{"formula": "initially bare Si(100), with buckled dimers (p(2×2)), after adding 13.5 F per nm²", "case": "one impact of a neutral 25 eV Ne atom, incident along the normal, on a line that passes 0.72 Å from F 1.0 Å above the top and 1.81 Å from Si 0.2 Å below the top, slab at 0 K", "xc": "r2SCAN", "remark": "not checked against measurements; one trajectory, not a mean; too near zero to tell its sign", "lasting energy change (of the relaxed slab and whatever left it, at rest, over the untouched slab and the free projectile) [eV]": -0.13}
{"formula": "clean Cu(100)", "case": "one impact of a neutral 25 eV Ar atom, incident along the normal, aimed at a point 0.1 Å from the highest Cu atom, on a line that passes 0.10 Å from Cu at the top and 1.69 Å from Cu 1.8 Å below the top, slab at 0 K", "xc": "r2SCAN", "remark": "not checked against measurements; one trajectory, not a mean; too near zero to tell its sign", "lasting energy change (of the relaxed slab and whatever left it, at rest, over the untouched slab and the free projectile) [eV]": 0.00}